Calculated properties

* Sn_Zn near the a-Al₂O₃/a-InGaZn₄O₇ interface, distance to interface 2 = 0.3 Å, in a-Al₂O₃, O coordination number 3: TASK (remark: one site in one model; shallow levels aren't counted) stable charge with the Fermi level at the VBM of amorphous InGaZn4O7 2 e, stable charge with the Fermi level at the CBM of amorphous InGaZn4O7 0.00 e